Simulation summary

Compound, Symmetry, Method, net spin moment [Bohr magnetons per atom]
Zn3PI3, C2221, PBE, 0.00
potassium telluride K2Te3, Pmmn, r²SCAN+rVV10, 0.00
sodium beryllium oxide Na2Be2O3, I213, r²SCAN, 0.00
TlP6Cl, Pc, r²SCAN+rVV10, 0.00